Computed values

transition-state theory on rev-vdW-DF2//r2SCAN+rVV10 predicts that the reaction O-H* + SiI4 → O-SiI3* + HI (first ligand exchange) on (101) surface of α-cristobalite SiO2 with 4.9 Q³ silanols per nm² (lateral cell size 1.63 nm²) (remark: r2SCAN+rVV10 missed its lab check on barriers) has a log10 of the first-order rate constant in s⁻¹ for barrier crossing from the adsorbed state at 300 °C of 2.9 and a log10 of the first-order rate constant in s⁻¹ for barrier crossing from the adsorbed state at 400 °C of 4.3.